* CuFeLa2Mg4 (space group No. 38): r2SCAN+SOC magnetic anisotropy energy density 0.16 MJ/m³, magnetic anisotropy ΔE 0.19 meV per magnetic atom
* Mg2Sn2As3P (space group C2): r2SCAN+rVV10 rms vibrational amplitude of magnesium along a single axis at T = 0 K 0.061 angstrom, rms vibrational amplitude of tin along a single axis at T = 0 K 0.040 angstrom, rms vibrational amplitude of arsenic along a single axis at T = 0 K 0.044 angstrom, rms vibrational amplitude of phosphorus along a single axis at T = 0 K 0.052 angstrom
* Co4ScSi2 (space group No. 136): r2SCAN+SOC μ_orb of Sc (spins ∥ c) -0.016 μ_B, μ_orb of Si (spins ∥ c) -0.002 μ_B, scandium orbital moment m_orb for S ∥ a -0.010 μ_B, silicon orbital moment m_orb for S ∥ a -0.002 μ_B
* RhPd2Pt6 (space group C2/m): r2SCAN+SOC orbital magnetic moment of rhodium with spins along [0.36 0 1] 0.090 μ_B, orbital magnetic moment of palladium with spins along [0.36 0 1] 0.027 μ_B, orbital magnetic moment of rhodium with spins along [1 0 −0.11] 0.040 μ_B, orbital magnetic moment of palladium with spins along [1 0 −0.11] 0.004 μ_B
* 1L-WSSe (S side down)/Ir (110) interface: r2SCAN+rVV10 shift of the vacuum level caused by the 2D overlayer -0.931 eV
* AlGaN2 (0001) covered by PdSi: r2SCAN with HSE06 band edges (remark: this method failed its lab check) E_c − E_F at the interface 2.29 eV, E_F − E_v at the interface 1.90 eV
* a-Al0.9Sc0.1O1.5/4H-SiC interface: DFT-r2SCAN (remark: a learned potential made the glass) gate dielectric density 3.151 g cm⁻³, electronic dielectric constant of the gate insulator 2.894
* AsBiCrO6 (space group No. 5): r2SCAN+SOC orbital magnetic moment of chromium with spins along [0.71 0.26 1] -0.035 μ_B, orbital magnetic moment of chromium with spins along [−0.30 1 −0.57] -0.031 μ_B
* PtSiY (space group No. 109): DFT-r2SCAN principal EFG component V_zz at the Pt site 32.1 ×10²¹ V/m², electric field gradient asymmetry η at the platinum nucleus 0.15
* Fe5Ni2 (space group No. 139): r2SCAN+SOC magnetic anisotropy energy density -0.14 MJ/m³, magnetic anisotropy ΔE -0.0099 meV per magnetic atom
* Ba2O6PtY (space group No. 225): DFT-r2SCAN Curie temperature 162 K, spin-wave exchange stiffness D 463 meV Å², micromagnetic exchange constant 1.3 pJ/m
* Nb5Cr4Fe (space group P4/mmm): DFT-r2SCAN Weiss constant θ 479 K, energy span of the magnon dispersion 638 meV
* AgAu6Ba2Si (space group No. 166), 197Au Mössbauer parameters: DFT-r2SCAN electric quadrupole splitting at the gold nucleus -2.59 mm/s, principal EFG component V_zz at the Au site -24.4 ×10²¹ V/m², electric field gradient asymmetry η at the gold nucleus 0.07
* perovskite InLaO3, Gd_La center, in the growth that favours it most: r2SCAN with HSE06 band edges (remark: further charges may be stable) energy of defect formation with the Fermi level at the gap centre 0.28 eV
* HgGaAlSe4 (space group I-4): r2SCAN+rVV10 principal EFG component V_zz at the Hg site 5.23 ×10²¹ V/m², electric field gradient asymmetry η at the mercury nucleus 0.00, magnitude of C_Q(Hg) 48.9 MHz, max. NQR freq. (Hg) 24.5 MHz
* ZnGaAlTeSe3 (space group P1): r2SCAN+rVV10 r.m.s. amplitude of vibration of selenium parallel to the a axis at 298 K 0.102 angstrom, b-axis RMS displacement of Se at 298 K 0.102 angstrom, rms displacement of Se along c at 298 K 0.097 angstrom
* GaAl3O6 (space group R-3), interstitial Ga, in the growth that favours it most: r2SCAN with HSE06 band edges energy of defect formation with the Fermi level at the gap centre 3.96 eV
* AsAuO2 (space group No. 5): r2SCAN+rVV10 r.m.s. amplitude of vibration of gold parallel to the a axis at 298 K 0.093 angstrom, b-axis RMS displacement of Au at 298 K 0.136 angstrom, rms displacement of Au along c at 298 K 0.116 angstrom, r.m.s. amplitude of vibration of arsenic parallel to the a axis at 298 K 0.087 angstrom, b-axis RMS displacement of As at 298 K 0.112 angstrom, rms displacement of As along c at 298 K 0.126 angstrom
* Au2PtSn8 (space group No. 12), 197Au Mössbauer parameters: DFT-r2SCAN electric quadrupole splitting at the gold nucleus 1.39 mm/s, principal EFG component V_zz at the Au site 12.7 ×10²¹ V/m², electric field gradient asymmetry η at the gold nucleus 0.45
* ceria (CeO2) (space group Fm-3m), interstitial Ce, in the growth that favours it most: r2SCAN with HSE06 band edges (remark: further charges may be stable) energy of defect formation with the Fermi level at the gap centre 1.70 eV
* O6P2Rb2Sr (space group No. 12), at 300 K: DFT-r2SCAN phonon thermal conductivity in the a direction inside one 100 nm grain 1.7 W/mK, lattice thermal conductivity along the b axis within a single 100 nm grain 1.4 W/mK, κ_L along c in a single 100 nm grain 1.5 W/mK
* CrInS2 (space group No. 8): DFT-r2SCAN T_N 104 K, Weiss constant θ -19 K
* monoclinic ZrO2 (space group P21/c), N on O's site next to Sr on Zr's site: DFT-r2SCAN (remark: N_O–Sr_Zr(0) is lower with its parts further apart) complex binding energy for (N_O-Sr_Zr)⁰ formed from N_O²⁺ + Sr_Zr²⁻ (positive if bound) 1.35 eV
* PSnSr4 (space group No. 123): DFT-r2SCAN volume per atom 37.1 Å³ per atom
* Mn2NiPd8 (space group No. 12): r2SCAN+SOC orbital magnetic moment of manganese with spins along the b axis 0.018 μ_B, orbital magnetic moment of nickel with spins along the b axis 0.082 μ_B, orbital magnetic moment of manganese with spins along [−0.04 0 1] 0.017 μ_B, orbital magnetic moment of nickel with spins along [−0.04 0 1] 0.082 μ_B
* AuPtSn2 (space group No. 59): DFT-r2SCAN principal EFG component V_zz at the Pt site 13.8 ×10²¹ V/m², electric field gradient asymmetry η at the platinum nucleus 0.42, principal EFG component V_zz at the Au site 31.2 ×10²¹ V/m², electric field gradient asymmetry η at the gold nucleus 0.33, magnitude of C_Q(Au) 413 MHz, max. NQR freq. (Au) 210 MHz
* Ca2Ga2Sr (space group No. 12): DFT-r2SCAN principal EFG component V_zz at the Sr site 6.22 ×10²¹ V/m², electric field gradient asymmetry η at the strontium nucleus 0.47, magnitude of C_Q(Sr) 45.9 MHz, max. NQR freq. (Sr) 7.51 MHz, principal EFG component V_zz at the Ca site 3.51 ×10²¹ V/m², electric field gradient asymmetry η at the calcium nucleus 0.38
* Cd2O4Sn (space group No. 55): r2SCAN+SOC (remark: The undoped crystal's own electrons and holes change the coefficient by 10 μV/K or more up to 10¹⁸ per cm³ at 900 K, and the second set's often at heavier doping and lower temperature too. Those values hang on the gap, and on giving electrons and holes the same relaxation time. r2SCAN usually makes a gap too narrow. HSE06 gives these bands a gap of 2.05 eV) electrical conductivity per relaxation time σ/τ of the undoped material at 600 K 0.00025 ×10¹⁸ per Ω m s
* MnCu5 (space group Cmmm): r2SCAN+SOC manganese orbital moment m_orb for S ∥ a 0.011 μ_B, μ_orb of Mn (spins ∥ c) 0.010 μ_B
* Ca7NbSi4O17F (space group Pc), O on F's site, in the growth that favours it most: r2SCAN with HSE06 band edges formation energy at the VBM for charge state +1 0.20 eV, formation energy at the VBM for charge state 0 1.25 eV, formation energy at the VBM for charge state -1 2.95 eV
* PtRh3Sn4Sr2 (space group No. 115): DFT-r2SCAN principal EFG component V_zz at the Pt site 12.2 ×10²¹ V/m², electric field gradient asymmetry η at the platinum nucleus 0.00
* LiO3Ta (space group No. 62), W_Ta center, in the growth that favours it most: r2SCAN with HSE06 band edges formation energy at the VBM for charge state +1 -2.54 eV, formation energy at the VBM for charge state 0 0.84 eV, formation energy at the VBM for charge state -1 4.99 eV